Calculated properties

| crystal | symmetry | theory | calculated smallest direct gap [eV] |
|---|---|---|---|
| In₃Ga₂N₅ | #160 | HSE06 hybrid DFT | 0.896 |